Computed values

## double perovskite Ca2InTaO6
r²SCAN results
nearest-neighbour bond length d(Ta–O): 1.98 angstrom
nearest-neighbour bond length d(In–O): 2.15 angstrom
nearest-neighbour bond length d(Ca–O): 2.32 angstrom

## tetragonal PtSn4 (P4/nbm)
r²SCAN results
nearest-neighbour bond length d(Pt–Sn): 2.81 angstrom